Computed values

Task: estimate the PBE+D3 result for the (10-10) surface of In (P63/mmc, No. 194) (slab thickness = 5.8 Å).
Answer: surface energy 0.4 J/m2
As measured, In (I4/mmm) has a mean surface energy of 0.6 J/m².

Q: What does DFT-LDA give for the (101) surface of ThCr2Si2-type Co2SrP2 (I4/mmm, No. 139) (slab thickness = 3.5 Å) (remark: doubtful: it includes the strain energy of another functional's geometry)?
A: The surface energy is 1.5 J/m2.